DFT results

Crystal & Space group & Theory & Remark & Result \\
\hline
chalcopyrite BeSiAs$_{2}$ & I$\bar{4}$2d, #122 & SOGGA & doubtful: it includes the strain energy of another functional's geometry & ΔE$_{f}$ -0.17 eV per atom \\
Cd5MgS5Se & P3m1 & r2SCAN meta-GGA & - & mean atomic volume 25.5 Å³ per atom \\